## monoclinic Ir1 Na3 O6 Sc2 in C2/m, #12
r2SCAN + SOC results
valence-band spin splitting: 0.00 meV
spin-splitting coefficient αVB: 0.00 eV Å
SOC-induced conduction-band spin splitting: 0.00 meV
conduction-band spin-splitting constant α: 0.00 eV Å

## SrIrIO6 in P312
r2SCAN + SOC results
valence-band spin splitting: 660 meV
SOC-induced conduction-band spin splitting: 29 meV
conduction-band spin-splitting constant α: 0.25 eV Å

## tetragonal Cd1 H5 K1 Rb2 in I4/mcm, #140
r2SCAN + SOC results
valence-band spin splitting: 0.00 meV
spin-splitting coefficient αVB: 0.00 eV Å
SOC-induced conduction-band spin splitting: 0.00 meV
conduction-band spin-splitting constant α: 0.00 eV Å

## monoclinic Br4 Na1 Rb2 Tl1 in P2/m, #10
r2SCAN + SOC results
valence-band spin splitting: 0.00 meV
spin-splitting coefficient αVB: 0.00 eV Å
SOC-induced conduction-band spin splitting: 0.00 meV
conduction-band spin-splitting constant α: 0.00 eV Å

## CsGeIBr2 in P4/mmm
r2SCAN + SOC results
valence-band spin splitting: 0.00 meV
spin-splitting coefficient αVB: 0.00 eV Å
split-off gap in the conduction band: 0.20 eV
SOC-induced conduction-band spin splitting: 0.00 meV
conduction-band spin-splitting constant α: 0.00 eV Å

## C18H14N2 in Pc
r2SCAN + SOC results
valence-band spin splitting: 0.00 meV
SOC-induced conduction-band spin splitting: 0.00 meV

## PtAs2 in Pa-3
r2SCAN + SOC results
valence-band spin splitting: 0.00 meV
spin-splitting coefficient αVB: 0.00 eV Å
SOC-induced conduction-band spin splitting: 0.00 meV
conduction-band spin-splitting constant α: 0.00 eV Å

## Rb2Sn3Cl8 in C2/m
r2SCAN + SOC results
valence-band spin splitting: 0.00 meV
spin-splitting coefficient αVB: 0.00 eV Å
SOC-induced conduction-band spin splitting: 0.00 meV
conduction-band spin-splitting constant α: 0.00 eV Å